[HSE06] As2FeV (Pmc21, no. 26), spins up-up-down-down: calculated Eg = 0.0 eV